First-principles data

Compound	Symmetry	Case	Method	Remark	Isotropic part of the ³⁵Cl hyperfine interaction [MHz]	Anisotropic ³⁵Cl hyperfine parameter b (A∥ = a + 2b) [MHz]
α-Al₂O₃	R-3c, #167	Cl_O–F_O pair, charge -1, spin 1/2, about C1 symmetry, nucleus: Cl with 4 Al at 2.20 to 2.43 Å and 1 F at 2.37 Å, part of the defect, 2.43 Å from the atom with the most spin	PBEsol on HSE06 geometries	this charge is never the stable one; the isotropic part lacks core polarization; in a test radical the isotropic part was over 25% off the all-electron value	18.8	1.47
monoclinic ZrO₂	-	Cl_O–Nb_Zr pair, charge -1, spin 1/2, on the O site with 3 Zr at a mean 2.09 Å, about C1 symmetry, nucleus: Cl with 1 Nb at 2.39 Å, 2 Zr at 2.45 to 2.61 Å and 3 O at 2.64 to 2.72 Å, part of the defect, 2.39 Å from the atom with the most spin	hybrid DFT (HSE06)	the isotropic part lacks core polarization; in a test radical the isotropic part was over 25% off the all-electron value	-0.85	-1.05